First-principles data

| compound | space group | method | shear modulus (Hill average) [GPa] | Young's modulus (Hill average) [GPa] | elastic constant C11 [GPa] | elastic constant C12 [GPa] | elastic constant C13 [GPa] | elastic constant C33 [GPa] |
|---|---|---|---|---|---|---|---|---|
| RuTaN2 | P63/mmc | PET-OMat-S (machine-learned potential) | 167.0 | 428.5 | 496.1 | 254.5 | 180.2 | 764.1 |